Calculated properties

compound, system, functional, remark, core-level Cl 2p3/2 binding-energy shift (relative to Cl bonded to Hf in gaseous HfCl4) [eV], initial-state part of the Cl 2p3/2 shift (relative to Cl bonded to Hf in gaseous HfCl4) [eV], final-state (screening) part of the Cl 2p3/2 shift (relative to Cl bonded to Hf in gaseous HfCl4) [eV]
fluorinated monoclinic HfO2(001) surface with 7.6 bridging F atoms per nm², "Cl atom (bonded to Hf, and to Hf of the surface; one of 2 alike) of intact adsorbed HfCl4, surface coverage 0.95 nm⁻²", r²SCAN ΔSCF on r²SCAN+rVV10 geometries, "not checked against measurements; one of several forms of this termination; the surface is metastable, as it has a lower form", -1.39, -0.22, -1.17